{"compound": "4H-SiC", "space_group": "P6₃mc", "system": "C vacancy defect, 4H polytype, charge -1, spin 1/2, on the quasi-cubic site of C, about Cs symmetry, nucleus: C with 4 Si at 1.88 to 1.89 Å, 4.79 Å from the atom with the most spin, mean of 2 alike", "method": "DFT-HSE06", "isotropic ¹³C hyperfine coupling constant [MHz]": 7.00, "dipolar ¹³C hyperfine coupling constant T (A∥ = a_iso + 2T) [MHz]": 1.17, "site spin magnetisation (Voronoi-cell integration) [electrons]": 0.012, "Ns↑ − Ns↓ in the atom's PAW sphere [electrons]": 0.001, "Np↑ − Np↓ in the atom's PAW sphere [electrons]": 0.006}